DFT results

- amorphous Ni–Zr–P (83 at.% Ni, 6 at.% Zr and 11 at.% P): DFT (r2SCAN) (remark: a learned potential made the glass; some cells are partly ordered) material density 8.46 g/cm3
- amorphous LaZrTaO$_{x}$ (La:Zr:Ta = 53:40:7): r²SCAN+rVV10 (remark: a learned potential made the glass) material density 6.09 g/cm3
- amorphous Zr–Pt–Si–P (68 at.% Zr, 5 at.% Pt, 8 at.% Si and 19 at.% P): DFT (r2SCAN) (remark: a learned potential made the glass) material density 6.650 g/cm3, average coordination number Z 11.763, bond length averaged over all bonds 3.053 Å, energy of formation -0.783 eV atom⁻¹
- amorphous MgSiO$_{x}$ (Mg:Si = 51:49): a learned potential mass density ρ$_{m}$ 2.619 g/cm3, total atomic number density 78.553 atoms/nm³, mean cationic coordination number 4.375
- amorphous Zr–Hf–P (71 at.% Zr, 21 at.% Hf and 8 at.% P): DFT (r2SCAN) (remark: a learned potential made the glass) material density 7.848 g/cm3, average coordination number Z 12.033, bond length averaged over all bonds 3.152 Å, energy of formation -0.139 eV atom⁻¹
- amorphous SiLaBO$_{x}$ (Si:La:B = 60:24:16): r²SCAN+rVV10 (remark: a learned potential made the glass) material density 3.38 g/cm3
- amorphous SbSe (atomic ratio Sb:Se = 10:90): r²SCAN+rVV10 (remark: a learned potential made the glass) material density 4.44 g/cm3
- amorphous Si-Y-O-N (cation ratio Si:Y = 60:40, N/(N+O) = 0.38): a learned potential mass density ρ$_{m}$ 3.863 g/cm3, total atomic number density 77.446 atoms/nm³, mean cationic coordination number 5.041